First-principles data

tetragonal CdGeAs2 (110) with a cubic LaSn3 (110) overlayer by r2SCAN+rVV10 (remark: this method failed a lab check: work of separation) -> work of separation 1.11 J/m²